crystal, space group, functional, remark, directional harmonic mean hole mass ⟨1/mh*⟩⁻¹ [m_e]
monoclinic ClHNa2O, P21/m, r²SCAN+D3(BJ), doubtful, 2.242